Computed values

According to DFT (PBEsol), Ga2Al2B3As7 (R3m) (on the lattice of Ga2Al2B3P7) has a DOS within ~0.4 eV of E_F of 0.065 states/eV per atom.

According to rev-vdW-DF2, TaNb₂ZrS₈ (P6̄m2) has a DOS within ~0.4 eV of E_F of 0.576 states/eV per atom.

According to OFR2, NbTe₂ (Pa3̄) has a DOS within ~0.4 eV of E_F of 1.335 states/eV per atom.

According to DFT (PBEsol), TaNb₂Si₆ (C222) has a DOS within ~0.4 eV of E_F of 0.321 states/eV per atom.